Calculations on a surface O atom (bonded to Ir, and to Si of the adsorbate; 0.8 Å above the adsorbate-free surface's top heavy atom) beside reacted SiMe2Cl2 (split into C2H6ClSi (on Ir and O) and Cl (on Ir)) on Ir(111), with a quarter layer of O in fcc hollows (2×2) (coverage 0.98 per nm²) with r2SCAN+rVV10 (remark: other products may be lower) yield an oxygen–iridium bond length of 2.01 Å and an oxygen–silicon bond distance to the adsorbate of 1.60 Å.